Simulation summary

Within HSE06, Ag2Al6AsP3Te4 (space group Fmm2) is found to have a V/N of 26 Å³/atom. Within PET-OMat-S (machine-learned potential), TiVRu4Ni2 (space group Cmmm) is found to have a V/N of 13 Å³/atom. MgAu4CuAl2 (space group R-3m) was studied in EAM (force field), where its V/N equals 17 Å³/atom. HfZr5P2As2 (space group Cm) was studied in r2SCAN, where its V/N equals 20 Å³/atom. CaZrP2O8 (space group C2/m) was studied in r2SCAN, where its V/N equals 13 Å³/atom. Within r2SCAN+D3(BJ), L21 TiPd2Sn is found to have a V/N of 16 Å³/atom. Ti6Bi2P (space group P-62m) was studied in MACE-MPA-0 (machine-learned potential), where its V/N equals 18 Å³/atom. Within SCAN, Fe4Si5Ge3 (space group C2) is found to have a V/N of 15 Å³/atom.